PBEsol on HSE06 geometries predicts that the Al(Ti)–V(O) complex in tetragonal SrTiO3 (charge +2, spin 1/2, on the O site with 4 Sr and 2 Ti at a mean 2.49 Å, about C1 symmetry, nucleus: O with 1 Al at 1.85 Å, 1 Ti at 1.93 Å and 3 Sr at 2.74 to 2.85 Å, 2.64 Å from the atom with the most spin, mean of 2 alike) (remark: some of the distortion may be the host's own) has an isotropic ¹⁷O HFCC of -0.91 MHz, an axial component of the ¹⁷O hyperfine tensor, (A∥ − A_iso)/2 of -5.08 MHz, a ¹⁷O quadrupole coupling constant of -1.06 MHz and a net spin within the atom's Voronoi cell of 0.030 electrons.
r²SCAN+rVV10 gives the etch step (*GeF)(*Si)2SiF + H(g) → (*Si)2SiHF + *GeF• (H• breaking the Si-Ge dimer bond, from the Si side) on fluorine-passivated Si0.5Ge0.5(100)-2×1 surface with a single F bonded to every dimer atom (at a site with one Si that starts bonded to F at 1.60, Si at 2.35, Si at 2.36 and Ge at 2.47 Å, whose 2.47 Å bond breaks, 1.22 nm² cell) (remark: one random arrangement of the alloy) a change in the slab's outward dipole per simulation cell from the unreacted surface to the products before desorption of 0.27 e Å.